{"compound": "NaScZn₄N₄ (100)", "space_group": "P2/m", "system": "film 5.8 angstroms in thickness", "method": "r²SCAN+D3(BJ)", "electron affinity χ [eV]": 2.62}
{"compound": "ThRhAl", "space_group": "P31m", "system": "Bᵢ⁰ defect, supercell size: 27 atoms", "method": "r²SCAN", "DOS within ~0.4 eV of E_F [states/eV per atom]": 0.573}